Simulation summary

| Compound | Space group | Case | Functional | Remark | Result |
|---|---|---|---|---|---|
| cyclo[CH(SiI)CHCHCHCH]* on Ni/Si-terminated NiSi(111) | - | - | optB88-vdW//rev-vdW-DF2 | the same calculation in rev-vdW-DF2 missed its lab check | formation energy (against HI(g), SiH4(g), CH4(g) and H2(g)) 3.26 eV |
| CH3O adsorbed on Ru(0001) precovered with 11.8 O per nm² | - | 1.02 nm² cell | RPBE//rev-vdW-DF2 | the same calculation in rev-vdW-DF2 missed its lab check on clean surfaces | formation energy (against CH4(g), H2O(g) and H2(g)) 1.92 eV; change in adsorption energy from the clean surface (positive if weaker) 0.74 eV |
| cyclic CH$_2$CH$_2$CHCHCH$_2$CHCHCH adsorbed on the Rh(211) surface | - | - | r2SCAN+rVV10//rev-vdW-DF2 | the same calculation in rev-vdW-DF2 missed its lab check; the slab's lower magnetic state isn't used | formation energy (against CH4(g) and H2(g)) 6.23 eV |
| oxygen interstitial defect in a-Ga-Zn-O, Ga/Zn = 5/1 | - | at a site where it rests at charge 0 as a peroxide ion, with O bonded to Ga at 1.94 Å, Ga at 2.27 Å, and O bonded to Ga at 1.92 Å, Zn at 2.25 Å, Ga at 2.32 Å, Fermi level at the conduction band minimum, against ½O2 | DD-PBE0 | a learned potential made the glass; not checked against measurements, and a related check on crystals missed; a single hole may be bound too weakly; one site in one model | formation energy (charge -1) -1.08 eV |
| Mo(HCl)(NH$_2$)Cl$_3$* on the Mo/N-terminated β-Mo$_2$N(001) surface | - | - | RPBE//rev-vdW-DF2 | the same calculation in rev-vdW-DF2 missed its lab check | formation energy (against Mo(s), HCl(g), NH3(g) and H2(g)) -3.99 eV |
| hafnium mononitride | Fm$\bar{3}$m, cubic | neutral vacancy on the hafnium sublattice | PBEsol on r2SCAN geometries | not checked against measurements | formation energy (against bulk Hf) 2.24 eV |
| CH$_3$C(CH$_2$)(CH$_3$)NH$_2$ on Ir(111) | - | - | r2SCAN+rVV10//rev-vdW-DF2 | the same calculation in rev-vdW-DF2 missed its lab check | formation energy (against CH4(g), NH3(g) and H2(g)) 1.37 eV |
| SiHN(CH$_3$)$_2$(ads) on Si-terminated WSi$_2$(112), tetragonal phase | - | - | RPBE//rev-vdW-DF2 | the same calculation in rev-vdW-DF2 missed its lab check; the surface itself rearranges | formation energy (against CH4(g), NH3(g), SiH4(g) and H2(g)) 1.70 eV |
| nitrogen incorporated in place of oxygen in a low-density amorphous InGaZnO$_4$ network (mass density 5.53 g/cm³) | - | at an O site originally bonded to Ga at 1.87 Å, In at 2.11 Å, In at 2.24 Å, In at 2.42 Å, Fermi level at the conduction band minimum, against ½N2 and ½O2 | HSE06 | a learned potential made the glass; not checked against measurements, and a related check on crystals missed; a single hole may be bound too weakly; one site in one model | formation energy (charge 0) 4.89 eV |
| F_O in amorphous In-Ga-Zn-O (In:Ga:Zn = 1:4:1) | - | at an O site originally bonded to Ga at 1.81 Å, Ga at 1.93 Å, Ga at 1.94 Å, Fermi level at the conduction band minimum, against ½F2 and ½O2 | HSE06 (relaxed in HSE06) | a learned potential made the glass; not checked against measurements; one site in one model; the ion has left its site, so it's more like an interstitial near a neutral vacancy | formation energy (charge -1) 0.72 eV |
| CH$_2$CC/CoSi$_2$(111) (Si-terminated) | - | - | RPBE//rev-vdW-DF2 | the same calculation in rev-vdW-DF2 missed its lab check | formation energy (against CH4(g) and H2(g)) 5.29 eV |
| TiI adsorbed on Si-terminated C54 TiSi$_2$(111) with 8.8 × 10¹⁴ atoms/cm² of predeposited Si | - | 1.36 nm² cell | r2SCAN+rVV10//rev-vdW-DF2 | the same calculation in rev-vdW-DF2 missed its lab check on clean surfaces | formation energy (against Ti(s), HI(g) and H2(g)) -2.75 eV; change in adsorption energy from the clean surface (positive if weaker) -0.17 eV |
| CH$_3$C(N)NCH$_2$O on Cu(111) | - | - | RPBE//rev-vdW-DF2 | the same calculation in rev-vdW-DF2 missed its lab check | formation energy (against CH4(g), NH3(g), H2O(g) and H2(g)) 6.81 eV |
| atomic P adsorbed on Al/Ir-terminated IrAl(110) | - | - | r2SCAN+rVV10//rev-vdW-DF2 | the same calculation in rev-vdW-DF2 missed its lab check | formation energy (against PH3(g) and H2(g)) -1.45 eV |
| hydrogen interstitial in a-Ga$_2$O$_3$ | - | mean over sites, Fermi level at the conduction band minimum, against ½H2 | HSE06 | a learned potential made the glass; not checked against measurements | formation energy (charge +1) 0.20 eV; formation energy (charge -1) 0.28 eV; formation energy (charge -1, counting only the hydride at -1) 0.54 eV |
| SiClN(C(CH$_3$)(NCH$_3$))(CH$_3$) on the Ni-terminated δ-Ni$_2$Si(100) surface (b < a < c) | - | - | r2SCAN+rVV10//rev-vdW-DF2 | the same calculation in rev-vdW-DF2 missed its lab check | formation energy (against CH4(g), NH3(g), SiH4(g), HCl(g) and H2(g)) 1.15 eV |